entrance-channel complex of the gas-phase SiH2Cl2 + (CH3)2NNH2 → SiHCl2NHN(CH3)2 + H2 protolysis, singlet
functional: ωB97X-D3(BJ)
entropy change from the isolated reactants at 298 K and 1 bar: -169.8 J/(mol K)
Hirshfeld group charge Q of the atoms originating from the first reactant: -0.22 e

product adduct in the gas-phase ligand-exchange reaction of InF$_{3}$ with Si$_{2}$H$_{6}$ to give InHF$_{2}$ and SiH$_{3}$SiH$_{2}$F, 2S+1 = 1
functional: ωB97X-D3(BJ)
entropy change from the isolated reactants at 298 K and 1 bar: -141.8 J/(mol K)
Hirshfeld group charge Q of the atoms originating from the first reactant: -0.14 e

pre-reaction complex of the gas-phase ligand exchange MoOF$_{4}$ + SiH(CH$_{3}$)$_{3}$ → MoH(O)F$_{3}$ + SiF(CH$_{3}$)$_{3}$, 2S+1 = 1
functional: ωB97X-D3(BJ)
entropy change from the isolated reactants at 298 K and 1 bar: -145.8 J/(mol K)
bond length d_Mo–Si of the additional bond between the two reacting species: 3.49 Å
Mo-Si MBO (additional reactant–reactant bond): 0.14
Hirshfeld group charge Q of the atoms originating from the first reactant: -0.09 e

protonolysis intermediate (TaCl$_{5}$ + N$_{2}$H$_{4}$ → Ta(NH$_{2}$NH)Cl$_{4}$ + HCl, gas phase), singlet PES, new Ta–N bond alongside the initial H–N bond, without any other reacting bonds
functional: ωB97X-D3(BJ)
entropy change from the isolated reactants at 298 K and 1 bar: -163.7 J/(mol K)
bond length d_Cl–H of the additional bond between the two reacting species: 1.95 Å
Cl-H MBO (additional reactant–reactant bond): 0.29
Hirshfeld group charge Q of the atoms originating from the first reactant: -0.34 e

reactant complex of the gas-phase ligand exchange Sn(N(CH3)2)4 + AlH3 → SnH(N(CH3)2)3 + AlH2(N(CH3)2), 2S+1 = 1
functional: ωB97X-D3(BJ)
entropy change from the isolated reactants at 298 K and 1 bar: -158.0 J/(mol K)
bond length d_Sn–Al of the additional bond between the two reacting species: 3.01 Å
Sn-Al MBO (additional reactant–reactant bond): 0.15
Hirshfeld group charge Q of the atoms originating from the first reactant: 0.22 e

reactant complex of the gas-phase reaction MoH2Cp2 + Si(OH)(NH2)3 → MoH2(OSi(NH2)3)Cp + CpH, singlet; second reactant: a molecular model of a silanol on nitride; surface modeled: silicon nitride
functional: ωB97X-D3(BJ)
entropy change from the isolated reactants at 298 K and 1 bar: -170.6 J/(mol K)
Hirshfeld group charge Q of the atoms originating from the first reactant: 0.06 e